## Ta4Pt4AlIn3 in P-43m
DFT-LDA results
remark: doubtful: it includes the strain energy of another functional's geometry
mixing enthalpy with respect to F4̄3m TaPtAl and F4̄3m TaPtIn: -0.033 meV atom⁻¹

## YNiIn in P-62m
r2SCAN meta-GGA results
ΔEf: -0.57 eV atom⁻¹

## CdHgS2 in P3m1, (11-20) surface, 6.2 Å film
DFT (PBEsol) results
surface energy per unit area: 0.32 J/m2

## (0 0 1)-oriented monoclinic Ga₂CdGeO₆ surface in C2/c, 5.2 Å film
PBEsol+D3(BJ) results
E_vac − E_VBM: 6.76 eV

## β-tungsten, Fe_W defect (12-fold site), 1 in 32
DFT (PBEsol) results
D(E) averaged from about 0.4 eV below to about 0.4 eV above EF: 0.496 states/eV per atom
spin polarisation of the electronic states near the Fermi level: 1.15 %
total magnetic moment per cell: 1.677 Bohr magnetons
maximum atom-resolved spin moment: 1.560 Bohr magnetons

## (0 1 0)-oriented monoclinic Zn₂Ca₃As₄ surface in C2/m, 6.2 Å film
HSE06 hybrid DFT results
remark: doubtful: it includes the strain energy of another functional's geometry
surface energy per unit area: 0.86 J/m2

## tetragonal SnPt₃La in P4mm, V_Pt (q = 0) defect (10-fold site), 30-atom cell, from the pure elements
HSE06 hybrid DFT results
remark: doubtful: it includes the strain energy of another functional's geometry
formation energy: 1.88 eV

## monoclinic nickel pyrovanadate (Ni₂V₂O₇) in C2
HSE06 hybrid DFT results
total magnetic moment per cell: 12 Bohr magnetons
maximum atom-resolved spin moment: 1.743 Bohr magnetons